crystal & symmetry & system & theory & remark & result \\
\hline
cubic Co2NiS4 & Fd-3m & r2SCAN lattice parameters and atomic positions & PBEsol & - & product of bulk resistivity and electron mean free path, ρ₀λ, for constant mean free path 24.7 ×10⁻¹⁶ Ω m² \\
Nb2C & Pnma & r2SCAN structure, axes b < c < a & LAK & - & (ρ₀λ)_a, constant mean free path 41.4 ×10⁻¹⁶ Ω m²; resistivity–mean free path product for transport along b, constant-λ approximation 42.2 ×10⁻¹⁶ Ω m²; ρ₀λ product along c (constant mean free path approximation) 30.5 ×10⁻¹⁶ Ω m²; product of bulk resistivity and electron mean free path ρ0λ (constant λ, conductivity averaged over directions) 37.2 ×10⁻¹⁶ Ω m² \\
CrB-type CaSi & Cmcm & r2SCAN structure, axes c < a < b & r²SCAN & - & (ρ₀λ)_a, constant mean free path 31.5 ×10⁻¹⁶ Ω m²; resistivity–mean free path product for transport along b, constant-λ approximation 53.3 ×10⁻¹⁶ Ω m²; ρ₀λ product along c (constant mean free path approximation) 21.6 ×10⁻¹⁶ Ω m²; product of bulk resistivity and electron mean free path ρ0λ (constant λ, conductivity averaged over directions) 31.0 ×10⁻¹⁶ Ω m² \\
Ni2HfGa & Fm-3m & r2SCAN structure & r²SCAN & - & product of bulk resistivity and electron mean free path, ρ₀λ, for constant mean free path 10.2 ×10⁻¹⁶ Ω m² \\
cubic Ru7Sc4Ge6 & Im-3m & r2SCAN lattice parameters and atomic positions & r²SCAN & - & product of bulk resistivity and electron mean free path, ρ₀λ, for constant mean free path 24.4 ×10⁻¹⁶ Ω m² \\
auricupride (AuCu3) & - & r2SCAN lattice parameters and atomic positions & r²SCAN & - & product of bulk resistivity and electron mean free path, ρ₀λ, for constant mean free path 9.21 ×10⁻¹⁶ Ω m² \\
Pt2Al3 & P-3m1 & r2SCAN structure & HSE06 & - & (ρ₀λ)_a, constant mean free path 14.3 ×10⁻¹⁶ Ω m²; ρ₀λ product along c (constant mean free path approximation) 28.3 ×10⁻¹⁶ Ω m²; product of bulk resistivity and electron mean free path ρ0λ (constant λ, conductivity averaged over directions) 17.1 ×10⁻¹⁶ Ω m² \\
orthorhombic SnNi3 & Pmmn & in the setting with a < b & HSE06 & not checked against measurements; this method has a lower state, which isn't used & (ρ₀λ)_a, constant mean free path 8.63 ×10⁻¹⁶ Ω m²; resistivity–mean free path product for transport along b, constant-λ approximation 12.7 ×10⁻¹⁶ Ω m²; ρ₀λ product along c (constant mean free path approximation) 9.33 ×10⁻¹⁶ Ω m²; direction-averaged ρ₀λ product (constant mean free path approximation) 9.95 ×10⁻¹⁶ Ω m² \\